Calculated properties

crystal; functional; average volume per atom [Å³ per atom]
CsCl-type cobalt aluminide; vdW-DF-cx; 11.3